Computed values

At the r²SCAN on HSE06 geometries level, Ge_Zr in monoclinic zirconia (charge +1, spin 1/2, about C1 symmetry, nucleus: Zr with 7 O at 2.03 to 2.22 Å, 2.21 Å from the atom with the most spin) (remark: the isotropic part is numerically unsure by about 3 MHz; the isotropic part lacks core polarization; in a test radical the isotropic part was over 25% off the all-electron value) shows a ⁹¹Zr isotropic hyperfine coupling constant of 8.73 MHz.